Simulation summary

compound  system  method  remark  result
an O vacancy near the interface of Al2O3 on 4H-SiC(0001)  4.3 Å into the amorphous Al2O3 from interface 2, the C face, (000-1), of 4H-SiC against Al2O3, at a site bonded to 3 Al  r2SCAN  one site in one model; not converged with the cell's size; a lower structure may be missing; the same calculation in HSE06 missed its lab check  +2/0 trap level above the valence band edge of 4H-SiC 1.08 eV
interstitial H near the interface of SiO2 on 4H-SiC(1-100)  2.0 Å into the 4H-SiC from interface 1, bonded to 1 C + 1 Si at charge +1, bonded to 1 C at charge -1  HISS  one site in one model; a metastable level in HSE06; the same calculation in HSE06 missed its lab check  +1/0 trap level above the valence band edge of 4H-SiC 2.24 eV; 0/-1 trap level above the valence band edge of 4H-SiC 1.91 eV